Computed values

Q: What does r2SCAN-L give for Ti4MoAl3 (P4/mmm, No. 123) (lattice parameters set to Ti4MoRu3 values)?
A: The N(E) within ~0.2 eV of EF is 0.872 states/eV per atom.

Task: estimate the DFT-r2SCAN result for Ti5Cr (Cmmm, No. 65) (under +1.5% shear between [001] and [010]).
Answer: N(E) within ~0.2 eV of EF 1.119 states/eV per atom, total energy per atom referenced to zero strain 0.542 meV/atom and shearing stress (τ) 0.704 GPa

Task: estimate the DFT-HSE06 result for CaPt2ZnSi (P4/nmm, No. 129).
Answer: N(E) within ~0.2 eV of EF 0.334 states/eV per atom, single-crystal elastic constant C11 136.4 GPa, single-crystal elastic constant C12 57.07 GPa, single-crystal elastic constant C13 119.9 GPa, single-crystal elastic constant C33 170.6 GPa and single-crystal elastic constant C44 45.06 GPa

Task: estimate the PET-OMAD-S (machine-learned potential) result for ordered Sr2Ir2GaSn0.5Ge0.5 (I4mm, No. 107).
Answer: lowest zone-centre optic mode frequency (negative when imaginary) 52.26 cm^-1